Compound  Functional  Remark  DC dielectric constant
non-crystalline SiYOx (Si:Y = 94:6)  r²SCAN  a learned potential made the glass  4.426
non-crystalline Ti0.49Nb0.37Si0.14Ox  r²SCAN  a learned potential made the glass  20.203
non-crystalline Ge–Si–S (37 at.% Ge, 24 at.% Si and 39 at.% S)  r²SCAN  a learned potential made the glass  12.806
amorphous Ge25As5Se47Te23  r²SCAN  a learned potential made the glass  13.812
non-crystalline Zr0.45Hf0.27Ta0.17Al0.11Ox  r²SCAN  a learned potential made the glass  17.926
non-crystalline Sn0.64W0.2Al0.16Ox  r²SCAN  a learned potential made the glass  12.185
non-crystalline La0.36Ge0.09Te0.55Ox  r²SCAN  a learned potential made the glass  17.268
non-crystalline Si0.61Ca0.39Ox  r²SCAN  a learned potential made the glass  8.157
non-crystalline Ge–As–Sb–Se (19 at.% Ge, 24 at.% As, 11 at.% Sb and 46 at.% Se)  r²SCAN  a learned potential made the glass  13.631
non-crystalline Si–N–O–H (70 at.% Si, 13 at.% N, 9 at.% O and 8 at.% H, mass density 2.172 g cm⁻³)  r²SCAN  a learned potential made the glass  11.915
non-crystalline TaTiSiOx (Ta:Ti:Si = 78:17:5)  r²SCAN  a learned potential made the glass  18.932
amorphous Hf60Zr18Si13Y9 oxide  r²SCAN  a learned potential made the glass  16.821
amorphous Al77La23 oxide  r²SCAN  a learned potential made the glass  12.860
non-crystalline B0.7Si0.22Na0.08Ox  r²SCAN  a learned potential made the glass  4.209
non-crystalline Ga–Sn–As–Se (17 at.% Ga, 5 at.% Sn, 7 at.% As and 71 at.% Se)  r²SCAN  a learned potential made the glass  12.713
non-crystalline Al0.46Hf0.27Ti0.27Ox  r²SCAN  a learned potential made the glass  16.715